Simulation summary

formula & symmetry & system & method & result \\
\hline
antiperovskite Ca$_3$OSn & - & face: (1 0 0) & r2SCAN+rVV10 & surface energy of the most stable (100) termination 1.13 J/m^2 \\
orthorhombic GaGe$_3$Lu$_2$Ni$_2$ & Immm & face: (1 0 0) & r2SCAN & surface energy of the most stable (100) termination 1.17 J/m^2; work function of the most stable (100) termination 3.95 eV \\
Ca2Mn3O8 & C2/m & face: (1 0 0) & r2SCAN & surface energy of the most stable (100) termination 1.14 J/m^2 \\
orthorhombic NO$_2$Zr$_6$ & Pnnm & face: (1 0 0) & r2SCAN & surface energy of the most stable (100) termination 1.71 J/m^2 \\
tetragonal SbSc$_5$Zn$_2$ & I4/mcm & face: (1 0 0) & r2SCAN+rVV10 & surface energy of the most stable (100) termination 1.48 J/m^2; work function of the most stable (100) termination 3.29 eV \\
TaO & Pm-3m & face: (1 0 0) & PBEsol & surface energy of the most stable (100) termination 0.70 J/m^2; work function of the most stable (100) termination 3.00 eV \\
orthorhombic La$_3$Ni$_2$Sn$_3$ & Cmcm & face: (1 0 0) & r2SCAN & surface energy of the most stable (100) termination 1.05 J/m^2 \\
cubic ordered Hg$_{0.25}$Cd$_{0.75}$S & P$\bar{4}$3m & face: (1 0 0) & r2SCAN+rVV10 & surface energy of the most stable (100) termination 0.36 J/m^2 \\
monoclinic B$_2$La$_5$N$_6$ & C2/m & face: (1 0 0) & r2SCAN & surface energy of the most stable (100) termination 0.92 J/m^2; work function of the most stable (100) termination 2.14 eV \\